Simulation summary

Q: What does DFT-PBEsol give for BaHfAsPO8 (space group Cm) (ε_biax = +0.8% in the (100) plane)?
A: The calculated minimum direct energy gap is 4.354 eV.

Q: What does MACE-MPA-0+D3(BJ) (machine-learned potential) give for NbSBr2 (space group C2)?
A: The cell volume per atom is 26 A^3/atom.